DFT results

Crystal, Symmetry, Theory, Resistivity times mean free path along worst axis [×10⁻¹⁶ Ω m²]
ScNi3Zn2, "P6/mmm, #191", r²SCAN, 17.2